DFT results

rhombohedral In5N2As3 in No. 160 | r2SCAN | average volume per atom: 22.9 A^3/atom
hexagonal CdTe in No. 186, under uniaxial strain of +1.5% in the [1-100] direction | PBEsol | lowest ω_opt(Γ) (< 0 if imaginary): 27.45 cm⁻¹